Computed values

hexagonal Zr₃Ru₃Ge₂B [P6̄2m]; r²SCAN; reflectance dip wavelength 460 nm; minimum reflectance of the dip 50 %
hexagonal Ba₅Al₅Pb [P6̄m2]; r²SCAN; reflectance dip wavelength 480 nm; minimum reflectance of the dip 47 %
trigonal SrLaIn [P3m1]; r²SCAN; reflectance dip wavelength 390 nm; minimum reflectance of the dip 41 %
tetragonal Zr₂MoPd [P4/mmm]; r²SCAN; reflectance dip wavelength 620 nm; minimum reflectance of the dip 56 %
orthorhombic Sc₅Ru₆Al [Immm]; r²SCAN; reflectance dip wavelength 580 nm; minimum reflectance of the dip 30 %
tetragonal Mg₂Pd₉Zn [P4/mmm]; r²SCAN; reflectance dip wavelength 510 nm; minimum reflectance of the dip 58 %
monoclinic Ba₂BiCu₂S₅ [C2/m]; r²SCAN; reflectance dip wavelength 690 nm; minimum reflectance of the dip 16 %
CaY3Pt2 [Pmc21]; r²SCAN; reflectance dip wavelength 400 nm; minimum reflectance of the dip 28 %
Sr3CaZn8 [R3m]; r²SCAN; reflectance dip wavelength 530 nm; minimum reflectance of the dip 65 %
LaGaSi [P3m1]; r²SCAN; reflectance dip wavelength 480 nm; minimum reflectance of the dip 40 %
Ni2S [C2/c]; r²SCAN; reflectance dip wavelength 440 nm; minimum reflectance of the dip 42 %
TiNbNi2Si4 [P4mm]; r²SCAN; reflectance dip wavelength 400 nm; minimum reflectance of the dip 45 %
Y2ZrAl [Imm2]; r²SCAN; reflectance dip wavelength 650 nm; minimum reflectance of the dip 53 %
trigonal BaPtAsO₆ [P312]; r²SCAN; reflectance dip wavelength 520 nm; minimum reflectance of the dip 11 %
trigonal Zr₂Pd₃In [P3̄m1]; r²SCAN; reflectance dip wavelength 480 nm; minimum reflectance of the dip 38 %
Ti3TaTe8 [R-3m]; r2SCAN+rVV10; reflectance dip wavelength 620 nm; minimum reflectance of the dip 26 %